DFT results

Formula & Space group & System & Method & Remark & Result \\
\hline
Sr2ScZrO6 & P21/c & (010) surface, 11.6 Å film & GAM & - & mean density of states in a window of roughly ±0.2 eV centred on E$_F$ 1.025 states/eV per atom \\
CaMgIn & P4/nmm & - & HISS & doubtful & mean density of states in a window of roughly ±0.2 eV centred on E$_F$ 0.325 states/eV per atom \\
Y6GeTe3Se2 & C2/m & (010) surface, 6.2 Å film & DFT-r2SCAN & - & mean density of states in a window of roughly ±0.2 eV centred on E$_F$ 0.466 states/eV per atom \\
IrZn$_2$Ge & - & slab model of the (0001) surface, ca. 8 Å thick, in the ordered crystal's own setting, outermost Zn sites occupied by Hg & DFT-HSE06 & - & mean density of states in a window of roughly ±0.2 eV centred on E$_F$ 0.398 states/eV per atom \\
Ti2Au2C & R-3m & - & AM05 & - & mean density of states in a window of roughly ±0.2 eV centred on E$_F$ 0.451 states/eV per atom \\
MgIrP & Pnma & (100) surface, 6.4 Å film & DFT-PBEsol & - & mean density of states in a window of roughly ±0.2 eV centred on E$_F$ 0.494 states/eV per atom \\
ScIrAl$_2$ & - & slab model of the (001) surface, ca. 14 Å thick, in the ordered crystal's own setting, outermost Al sites occupied by Si & DFT-PBEsol & - & mean density of states in a window of roughly ±0.2 eV centred on E$_F$ 0.496 states/eV per atom \\
(100) Zr$_2$PtGa$_2$ surface & P4/mbm & film 6.5 angstroms in thickness & HISS & - & mean density of states in a window of roughly ±0.2 eV centred on E$_F$ 0.571 states/eV per atom \\
(110) Ni$_2$AuCu surface & P4mm & film 7.7 angstroms in thickness & DFT-HSE06 & - & mean density of states in a window of roughly ±0.2 eV centred on E$_F$ 0.217 states/eV per atom; spin polarisation of the electronic states near the Fermi level -7.45 %; highest spin moment of any atom 1.004 μ_B \\
(100) CaRuP surface & P4/nmm & film 12.1 angstroms in thickness & MS-PBEl & - & mean density of states in a window of roughly ±0.2 eV centred on E$_F$ 0.637 states/eV per atom \\
(101) VWSn surface & I4/mmm & film 12.5 angstroms in thickness & DFT-r2SCAN & - & mean density of states in a window of roughly ±0.2 eV centred on E$_F$ 0.852 states/eV per atom \\
(001) Co$_2$Cu$_2$Al surface & I4/mmm & film 14.2 angstroms in thickness & DFT-r2SCAN & - & mean density of states in a window of roughly ±0.2 eV centred on E$_F$ 0.662 states/eV per atom; spin polarisation of the electronic states near the Fermi level -49.20 %; highest spin moment of any atom 1.308 μ_B \\
LaRhGa & P4/nmm & (100) surface, 6.4 Å film & r²SCAN+D3(BJ)+SOC & - & mean density of states in a window of roughly ±0.2 eV centred on E$_F$ 0.687 states/eV per atom \\
La2YNi & P4mm & (110) surface, 4.9 Å film & DFT-PBEsol & doubtful & mean density of states in a window of roughly ±0.2 eV centred on E$_F$ 1.108 states/eV per atom \\
GdCo2B2C & I4/mmm & (100) surface, 3.5 Å film & DFT-r2SCAN & - & mean density of states in a window of roughly ±0.2 eV centred on E$_F$ 0.413 states/eV per atom; spin polarisation of the electronic states near the Fermi level -2.96 %; highest spin moment of any atom 6.770 μ_B \\
Hf2CoSn & P21/m & - & SG4 & - & mean density of states in a window of roughly ±0.2 eV centred on E$_F$ 0.834 states/eV per atom \\
(001) CaRuGa$_2$ surface & Pnma & film 8.8 angstroms in thickness & DFT-r2SCAN & - & mean density of states in a window of roughly ±0.2 eV centred on E$_F$ 0.550 states/eV per atom \\
(110) NbV$_4$W$_5$ surface & P4/mmm & film 8.7 angstroms in thickness & r²SCAN+SOC & - & mean density of states in a window of roughly ±0.2 eV centred on E$_F$ 0.863 states/eV per atom \\
Ti$_6$CuTe$_2$ & - & slab model of the (10-10) surface, ca. 12 Å thick, in the ordered crystal's own setting, outermost Ti sites occupied by Hf & DFT (LDA) & - & mean density of states in a window of roughly ±0.2 eV centred on E$_F$ 1.268 states/eV per atom; highest spin moment of any atom 0.015 μ_B \\
(110) CoCuAl$_2$ surface & Fm-3m & film 4.1 angstroms in thickness & DFT-HSE06 & - & mean density of states in a window of roughly ±0.2 eV centred on E$_F$ 0.341 states/eV per atom \\
Ni2AgIn2 & - & (0001) film, about 10 Å thick (on the ordered crystal's own axes), with Pd for the outermost In & optPBE-vdW & - & mean density of states in a window of roughly ±0.2 eV centred on E$_F$ 0.599 states/eV per atom \\
Ti6PtGe2 & P-62m & (10-10) surface, 18.6 Å film & DFT-r2SCAN & - & mean density of states in a window of roughly ±0.2 eV centred on E$_F$ 1.076 states/eV per atom \\
(010) Ge$_3$Te$_4$ surface & C2/m & film 9.9 angstroms in thickness & DFT-r2SCAN & - & mean density of states in a window of roughly ±0.2 eV centred on E$_F$ 0.257 states/eV per atom \\
(001) MgGa$_{12}$ surface & Im-3 & film 7.7 angstroms in thickness & mTASK & doubtful & mean density of states in a window of roughly ±0.2 eV centred on E$_F$ 0.318 states/eV per atom \\